Q: What does optB88-vdW give for ordered Nb0.5Ta0.5Mo2 [Cmm2]?
A: The average DOS within approximately ±0.2 eV of the Fermi level is 0.556 states/eV per atom.

Task: estimate the DFT-LDA result for In2LaPd [Fm-3m].
Answer: transverse sound velocity v_t of the polycrystalline aggregate 0.951 km/s and elastic-constant Debye temperature T_D 115.5 K

Task: estimate the GGA-PBEsol result for La3N2S [P-3m1].
Answer: formation energy from the elements -1.70 eV/atom

Q: What does r2SCAN+rVV10 give for Sc2Sb [P4/nmm]?
A: The average DOS within approximately ±0.2 eV of the Fermi level is 0.853 states/eV per atom.

Task: estimate the GGA-PBEsol result for As3GaIn3N [Amm2].
Answer: lowest optical-branch frequency at the BZ center (negative for an imaginary mode) 23.73 1/cm

Task: estimate the PET-OMAD-S (machine-learned potential) result for Cu5Sn [C2].
Answer: formation energy from the elements 0.01 eV/atom

Task: estimate the r²SCAN result for AsBSi2 [I-42d] (under biaxial strain of -0.5% in the (100) plane).
Answer: V/N 16.1 Å^3/atom

Q: What does LAK give for AgSe2Y [C2/m] (under biaxial strain of -1% in the (010) plane)?
A: The calculated minimum direct band gap is 2.270 eV.